First-principles data

Within HSE06 hybrid DFT, a Si dangling bond (backed by three O) with added O near the interface of SiO2 on Si0.5Ge0.5(001) strained to Si (3.2 Å into the amorphous SiO2 from interface 2) (remark: one site in one model; shallow levels aren't counted; a lower structure may be missing; the passivant also bonds to other atoms) is found to have a defect charge q stable over the whole Si0.5Ge0.5 bandgap of -1 e.